First-principles data

H9MoPu (P-6m2)
functional: r2SCAN meta-GGA
density: 6.69 g cm⁻³
cohesion energy: 2.88 eV per atom

CdLi2RhSn (R3m)
functional: r2SCAN+rVV10
density: 7.00 g cm⁻³
cohesion energy: 3.17 eV per atom
electronic density of states at the Fermi level N(EF): 0.344 per eV per atom

benitoite-type CaKO9P3
functional: r2SCAN meta-GGA
density: 2.50 g cm⁻³
formation energy with respect to competing phases: 1 meV atom⁻¹
cohesion energy: 5.39 eV per atom

CoO2Rb (I-42d)
functional: r2SCAN+rVV10
density: 4.71 g cm⁻³
formation energy with respect to competing phases: 12 meV atom⁻¹
cohesion energy: 4.35 eV per atom
experiment: CoO2Rb (orthorhombic, Pbca): density 4.46 g/cm³ (powder, directly measured, not X-ray density)

CaMg2NiO4 (P4/mmm)
functional: DFT (PBE)
density: 4.08 g cm⁻³
formation energy with respect to competing phases: 173 meV atom⁻¹
cohesion energy: 4.89 eV per atom

CoAsS (Pca21)
functional: DFT (PBE)
density: 6.34 g cm⁻³
formation energy with respect to competing phases: -83 meV atom⁻¹
cohesion energy: 4.14 eV per atom
experiment: density 6.33 g/cm³ (cobaltite, from specific gravity)

cesium strontium bromide (CsSrBr3) (Cmcm)
functional: r2SCAN+rVV10
density: 4.02 g cm⁻³
formation energy with respect to competing phases: 14 meV atom⁻¹
cohesion energy: 3.72 eV per atom

HfNi2Be3 (P6/mmm), no spin
functional: DFT (PBE)
density: 7.97 g cm⁻³
cohesion energy: 4.96 eV per atom
electronic density of states at the Fermi level N(EF): 0.72 per eV per atom